{"formula": "formation of [TiO(C2H3O2)2(OH)2]²⁻ and 2 H2O from [TiO(C2H3O2)(OH)3(H2O)]²⁻ and C2H4O2 in aqueous solution", "case": "ligand, in any protonation state: acetate", "xc": "r2SCAN-D4/SMD//B3LYP-D4 with no outer waters", "remark": "not checked against measurements, and ωB97M-V/SMD's mean absolute error on binding constants is 9.3 log units", "base-10 logarithm of the equilibrium constant at 25 °C": 7.8}
{"formula": "aqueous equilibrium [Ge(HPO4)(OH)3]⁻ + H3PO4 + H2O ⇌ [Ge(H2PO4)2(OH)3(H2O)]⁻", "case": "ligand, in any protonation state: phosphate", "xc": "r2SCAN-D4/SMD//B3LYP-D4 with 12 explicit outer waters", "remark": "not checked against measurements, and ωB97M-V/SMD's mean absolute error on binding constants is 2.5 log units", "base-10 logarithm of the equilibrium constant at 25 °C": 6.7}
{"formula": "the aqueous equilibrium [TaO(OH)3(H2O)2] + C7H6O3 ⇌ [Ta(C7H4O3)(OH)3(H2O)] + 2 H2O", "case": "ligand, in any protonation state: salicylate", "xc": "PBE0-D3(BJ)/SMD//B3LYP-D4 with 12 explicit outer waters", "remark": "not checked against measurements, and ωB97M-V/SMD's mean absolute error on binding constants is 2.5 log units", "base-10 logarithm of the equilibrium constant at 25 °C": 7.9}
{"formula": "ligand exchange [TaO(OH)3(H2O)2] + C9H7NO → [Ta(C9H6NO)(OH)4] + 2 H2O in water", "case": "ligand, in any protonation state: 8-hydroxyquinolinate", "xc": "ωB97M-V/SMD//B3LYP-D4 with 12 explicit outer waters", "remark": "not checked against measurements, and ωB97M-V/SMD's mean absolute error on binding constants is 2.5 log units", "base-10 logarithm of the equilibrium constant at 25 °C": 8.6, "standard reaction Gibbs energy at 25 °C [kJ/mol]": -48.9}
{"formula": "the aqueous equilibrium [WO4]²⁻ + C9H7NO ⇌ [WO3(C9H6NO)(OH)]²⁻", "case": "ligand, in any protonation state: 8-hydroxyquinolinate", "xc": "r2SCAN-D4/SMD//B3LYP-D4 with 12 explicit outer waters", "remark": "not checked against measurements, and ωB97M-V/SMD's mean absolute error on binding constants is 2.5 log units", "base-10 logarithm of the equilibrium constant at 25 °C": 4.8}
{"formula": "Ge(OH)4 + C6H6O3 = Ge(C6H5O3)(OH)3(H2O) (aqueous)", "case": "ligand, in any protonation state: maltolate", "xc": "LC-ωPBE-D3(BJ)/SMD//B3LYP-D4 with no outer waters", "remark": "not checked against measurements, and ωB97M-V/SMD's mean absolute error on binding constants is 9.3 log units", "base-10 logarithm of the equilibrium constant at 25 °C": -2.9}
{"formula": "the aqueous equilibrium [Ge(OH)6]²⁻ + C4H6O5 ⇌ [Ge(C4H3O5)(OH)3]²⁻ + 3 H2O", "case": "ligand, in any protonation state: L-malate", "xc": "ωB97M-V/SMD//B3LYP-D4 with no outer waters", "remark": "not checked against measurements, and ωB97M-V/SMD's mean absolute error on binding constants is 9.3 log units", "base-10 logarithm of the equilibrium constant at 25 °C": 25.1, "standard reaction Gibbs energy at 25 °C [kJ/mol]": -143.2}
{"formula": "the aqueous equilibrium [TiO(OH)4]²⁻ + C7H6O3 ⇌ [Ti(C7H4O3)(OH)4]²⁻ + H2O", "case": "ligand, in any protonation state: salicylate", "xc": "r2SCAN-D4/SMD//B3LYP-D4 with 12 explicit outer waters", "remark": "not checked against measurements, and ωB97M-V/SMD's mean absolute error on binding constants is 2.5 log units", "base-10 logarithm of the equilibrium constant at 25 °C": 11.6}
{"formula": "reaction of [Ge(OH)5]⁻ with C6H6O3 in water to give [Ge(C6H5O3)(OH)4]⁻ and H2O", "case": "ligand, in any protonation state: maltolate", "xc": "ωB97M-V/SMD//B3LYP-D4 with no outer waters", "remark": "not checked against measurements, and ωB97M-V/SMD's mean absolute error on binding constants is 9.3 log units", "base-10 logarithm of the equilibrium constant at 25 °C": 2.7, "standard reaction Gibbs energy at 25 °C [kJ/mol]": -15.2}
{"formula": "solution-phase reaction [TeO(C2H4NO2)(OH)4]⁻ + C2H5NO2 ⇌ [TeO2(C2H4NO2)2(OH)]⁻ + 2 H2O in water", "case": "ligand, in any protonation state: glycinate", "xc": "ωB97M-V/SMD//B3LYP-D4 with no outer waters", "remark": "not checked against measurements, and ωB97M-V/SMD's mean absolute error on binding constants is 9.3 log units", "base-10 logarithm of the equilibrium constant at 25 °C": -7.0, "standard reaction Gibbs energy at 25 °C [kJ/mol]": 39.9}
{"formula": "solution-phase reaction [Ge(OH)5]⁻ + C2H6O2 ⇌ [Ge(C2H4O2)(OH)3]⁻ + 2 H2O in water", "case": "ligand, in any protonation state: ethylene glycol", "xc": "r2SCAN-D4/SMD//B3LYP-D4 with no outer waters", "remark": "not checked against measurements, and ωB97M-V/SMD's mean absolute error on binding constants is 9.3 log units", "base-10 logarithm of the equilibrium constant at 25 °C": 3.0}
{"formula": "aqueous-phase ligand exchange between [Sn(C2H3O2)(OH)3(H2O)2] and C2H4O2 yielding [Sn(C2H3O2)2(OH)2(H2O)2] + H2O", "case": "ligand, in any protonation state: acetate", "xc": "ωB97M-V/SMD//B3LYP-D4 with 12 explicit outer waters plus a DLPNO-CCSD(T) correction found without them", "remark": "not checked against measurements, and ωB97M-V/SMD's mean absolute error on binding constants is 2.5 log units", "base-10 logarithm of the equilibrium constant at 25 °C": 0.2}
{"formula": "solution-phase reaction [Sb(OH)6]⁻ + C3H4O4 ⇌ [Sb(C3H2O4)(OH)4]⁻ + 2 H2O in water", "case": "ligand, in any protonation state: malonate", "xc": "ωB97M-V/SMD//B3LYP-D4 with no outer waters", "remark": "not checked against measurements, and ωB97M-V/SMD's mean absolute error on binding constants is 9.3 log units", "base-10 logarithm of the equilibrium constant at 25 °C": 5.8, "standard reaction Gibbs energy at 25 °C [kJ/mol]": -33.3}
{"formula": "ligand exchange [Hf(OH)4(H2O)2] + C6H6O3 → [Hf(C6H5O3)(OH)3(H2O)] + 2 H2O in water", "case": "ligand, in any protonation state: maltolate", "xc": "r2SCAN-D4/SMD//B3LYP-D4 with no outer waters", "remark": "not checked against measurements, and ωB97M-V/SMD's mean absolute error on binding constants is 9.3 log units", "base-10 logarithm of the equilibrium constant at 25 °C": 9.0}
{"formula": "ligand exchange between [WO4]²⁻ and C3H6O3 in water (yielding [WO3(C3H4O3)]²⁻ + H2O)", "case": "ligand, in any protonation state: L-lactate", "xc": "ωB97M-V/SMD//B3LYP-D4 with 12 explicit outer waters plus a DLPNO-CCSD(T) correction found without them", "remark": "not checked against measurements, and ωB97M-V/SMD's mean absolute error on binding constants is 2.5 log units", "base-10 logarithm of the equilibrium constant at 25 °C": 5.6}